Crystal; Symmetry; Case; Method; Remark; Result; measured
In2CsRbSe4; P-6m2; -; HSE06; -; calculated direct band gap 2.096 eV; -
Ga2InBP4; R3m; -0.5% equibiaxial strain in (0001); r2SCAN; without LO-TO splitting; highest-frequency Γ mode without LO–TO splitting 726 cm^-1; -
ZrNi2Ge2; I4/mmm; -; r2SCAN; -; "a-axis length 3.836 angstrom; lattice parameter c 9.955 angstrom; ρ 8.023 g/cm³; avg. NN distance rNN 2.438 angstrom"; -
Au2KSbSe4; I-42m; -; BEEF-vdW; doubtful: it relaxed to a cell whose proportions differ from the given one's by over 8%; V/N 30.1 Å^3/atom; -
Mg2HgZn3Se6; P3m1; -; HSE06; -; calculated direct band gap 1.436 eV; -
TiSc2Te4; Cmmm; -; r2SCAN; -; minimum optical phonon frequency ω_min at the Γ point (imaginary modes negative) 39.29 cm^-1; -
HgZnCd2Be2S6; Cm; -; GW (G0W0 from r²SCAN); -; calculated direct band gap 2.507 eV; -
Au5V; Amm2; -; PBEsol; -; net magnetization 0.30 μB/atom; -
Al4AsSb3; P-4m2; +2% [100] uniaxial strain, lateral dimensions fixed; HLE17; -; calculated VBM–CBM gap 1.28 eV; -
AlNi7; I4/mmm; +1.5% equibiaxial strain in (100); HSE06; -; net magnetization 0.63 μB/atom; -
GaAl3As2PSb; Pm; -1% biaxial strain in the (001) plane; HSE06; -; minimum optical phonon frequency ω_min at the Γ point (imaginary modes negative) 57.94 cm^-1; -
Ag2PtZr; Cmcm; with the lattice vectors of ZrPtPd2; HISS; -; calculated VBM–CBM gap 0.00 eV; -
AlBAs2; R3m; -1% equibiaxial strain in (0001); PBEsol; -; calculated direct band gap 0.602 eV; -
InScLa; P4/nmm; -; HSE06; -; calculated VBM–CBM gap 0.00 eV; -
RhFeF6; R-3; -; r2SCAN; -; "G_VRH 37.12 GPa; isotropic Young's modulus in the Voigt–Reuss–Hill (VRH) scheme 85.58 GPa; second-order elastic constant C11 78.30 GPa; second-order elastic constant C12 -4.64 GPa; second-order elastic constant C13 38.27 GPa; second-order elastic constant C33 107.8 GPa"; -
RhTaNb2; P4/mmm; -; MS1; -; V/N 16.7 Å^3/atom; -
Ni2Co2Fe3Mn; C222; -; MEAM (force field); -; V/N 11.5 Å^3/atom; -
Sn2As2Te5; P-3m1; -; LDA; -; bulk modulus 45 GPa; -
Zn2GeO4; Cmmm; -; WC; -; calculated direct band gap 1.155 eV; Zn2GeO4 (R-3): band gap = 4.68 eV
NbHf3TiTaSi4; Pm; -; PBEsol; -; "longitudinal sound velocity vl (polycrystalline) 5.774 km/s; polycrystalline shear wave velocity 3.434 km/s; elastic Debye temperature θD 445.5 K"; -
RuNiSrSiGe; C2221; -; PET-OMat-S (machine-learned potential); -; "G_VRH 53.37 GPa; isotropic Young's modulus in the Voigt–Reuss–Hill (VRH) scheme 130.2 GPa; frequency of the highest optical mode at Γ in the computed cell 402.3 cm^-1; excess enthalpy over a mechanical mixture of I-4m2 SrNiRuGe2 and I-4m2 SrNiRuSi2 -1.752 meV/atom; νH 0.220; longitudinal sound velocity vl (polycrystalline) 4.838 km/s"; -
W4Nb3Mo; Cm; -; PBEsol; -; bulk modulus 263 GPa; -
CuRhIrSi; F-43m; -; r2SCAN; -; formation energy -0.47 eV/atom; -
Pt3Co; Pm-3m; -; r2SCAN; -; "a-axis length 3.870 angstrom; ρ 18.45 g/cm³; avg. NN distance rNN 2.737 angstrom; mean nearest-neighbour (NN) distance of platinum for a coordination number of 12 2.737 angstrom"; a = 3.831 Å (ordered Cu3Au type)
Ge3Ga3Sb3Se2S; P31m; -; SevenNet-0+D3(BJ) (machine-learned potential); -; bulk modulus 47 GPa; -
Sn2AuSb; R-3m; +2% equibiaxial strain in (0001); r2SCAN; -; calculated VBM–CBM gap 0.00 eV; -
Al3CoRu2Ti3; P-62m; -; PBEsol; -; minimum optical phonon frequency ω_min at the Γ point (imaginary modes negative) 121.1 cm^-1; -
ZnCdMg2Se4; Cm; +1.6% equibiaxial strain in (001); HSE06; -; calculated direct band gap 2.529 eV; -
PbFeMn2; F-43m; -; r2SCAN; not the ground state; "ρ 9.305 g/cm³; avg. NN distance rNN 2.786 angstrom; a-axis length 6.433 angstrom; average distance from the Pb site to its 8 nearest neighbors 2.786 angstrom"; -
CaZnO2; Cmcm; -; r2SCAN; -; CBM effective mass 0.37 m_e; -
Sn3S2Se2Te2; P3m1; with the lattice vectors of Pt3S2Se2Te2; r²SCAN+D3(BJ); -; minimum optical phonon frequency ω_min at the Γ point (imaginary modes negative) 46.51 cm^-1; -
SnY2CaO6; R3; (10-10) biaxial strain, ε∥ = +4.5%, ε⊥ = 0; r2SCAN; -; minimum optical phonon frequency ω_min at the Γ point (imaginary modes negative) 124.0 cm^-1; -